Computed values

Formula & Case & Theory & Remark & Mean initial-state O 1s BE shift of the 4 atoms with 3 In nearest neighbors (vs. the overall O mean) [eV] & Mean initial-state 1s binding energy of the 6 O atoms bound to 3 In and 1 Zn minus that of all O atoms [eV] & Mean initial-state 1s binding energy of the 12 O atoms bound to 1 In and 2 Ga minus that of all O atoms [eV] & Average initial-state O 1s XPS chemical shift from the overall mean binding energy for the 5 atoms coordinated to 1 In, 2 Ga and 1 Zn [eV] & Average initial-state O 1s XPS chemical shift from the overall mean binding energy for the 9 atoms coordinated to 1 In, 1 Ga and 1 Zn [eV] & Mean initial-state 1s binding energy of the 5 O atoms bound to 1 In and 2 Zn minus that of all O atoms [eV] \\
\hline
InGaZnO$_4$ in a low-density amorphous state at 5.24 g/cm³ & 96 O atoms, no defects, quench #3 & r²SCAN & not checked against measurements; a learned potential made the glass & -0.18 & -0.14 & 0.05 & 0.19 & -0.15 & -0.45 \\